Simulation summary

Formula, Space group, Theory, Remark, net spin moment [μB/atom]
GaAs3O6, "Cmc2_1, orthorhombic", r2SCANh, -, 0.00
InSb2Se3, C2/m, HSE06 hybrid DFT, -, 0.00
Sr3Bi2O, Cmcm, r2SCAN+rVV10, -, 0.00
Ca3Ni4Sn4, I-43m, r2SCAN meta-GGA, -, 0.13
zircon-type ScAsO4, I41/amd, r2SCAN meta-GGA, -, 0.00
FeCo6Al5, "Cmmm, orthorhombic", r2SCAN meta-GGA, -, 0.00
LuPtSn, "P-62m, hexagonal", r2SCAN meta-GGA, -, 0.00
In4SbS8, "F-43m, cubic", r2SCAN meta-GGA, -, 0.00
Ti3Mn2In, "P4/mmm, tetragonal", r2SCAN meta-GGA, -, 0.00
ordered Ga0.5Al1.5O3, "R-3, rhombohedral", r2SCAN meta-GGA, -, 0.00
Sm3AlS6, Cmc21, r2SCAN meta-GGA, 4f moments left out, 0.00
LaNi4P3, "P4/mmm, tetragonal", DFT (PBEsol), -, 0.00
ordered Ga0.25Al0.75N, "Pm, monoclinic", HSE06 hybrid DFT, -, 0.00
LaCuSi, "P6_3/mmc, hexagonal", DFT (PBEsol), -, 0.00
In3PS3, "Pmn2_1, orthorhombic", LAK, -, 0.00
LiAgGa2S4, I-4, HSE06 hybrid DFT, -, 0.00